zirconium monogermanide (P63/mmc), (10-10) surface plane, d_slab = 6.6 Å
functional: DFT-PBEsol
remark: doubtful: it includes the strain energy of another functional's geometry
surface formation energy: 1.33 J/m2

NbWMo (Fmm2), (010) surface, 11.3 Å film
functional: PET-OMat-S (machine-learned potential)
surface formation energy: 2.73 J/m2

PtNiGeSi (Pmn21), (100) surface plane, d_slab = 7.1 Å
functional: DFT-PBE
surface formation energy: 1.40 J/m2

Cd3SSeTe (Imm2), (100) surface plane, d_slab = 8.9 Å
functional: DFT-PBE
surface formation energy: 0.24 J/m2

Pd3In (Pm-3m), (111) surface plane, d_slab = 4.5 Å
functional: PET-MAD-S 1.6 (machine-learned potential)
surface formation energy: 1.31 J/m2

Zn3Ge (I4/mmm), (100) surface plane, d_slab = 4.0 Å
functional: DFT-PBE
surface formation energy: 0.69 J/m2

α-scandium, (0001) surface plane, d_slab = 15.3 Å
functional: DFT (LDA)
surface formation energy: 1.46 J/m2

yttrium orthoniobate (Imm2), (010) surface plane, d_slab = 9.9 Å
functional: DFT-PBE
surface formation energy: 0.72 J/m2

MgHf2O5 (Cmcm), (001) surface plane, d_slab = 10.5 Å
functional: DFT-PBE
surface formation energy: 1.61 J/m2

SnGe4C (P3m1), (11-20) surface plane, d_slab = 7.8 Å
functional: optB88-vdW
remark: doubtful: it includes the strain energy of another functional's geometry
surface formation energy: 0.47 J/m2

B33 ZrNi, (010) surface plane, d_slab = 20.0 Å
functional: EAM (force field)
surface formation energy: 2.03 J/m2

wurtzite magnesium monoxide, (11-20) surface plane, d_slab = 5.0 Å
functional: MACE-MPA-0+D3(BJ) (machine-learned potential)
surface formation energy: 1.71 J/m2
expt.: MgO (phase not stated): surface energy = 1.2 J/m² (single crystal, effective cleavage initiation energy, approximate mean, precracked and tested at 77 K, double-cantilever beam cleavage)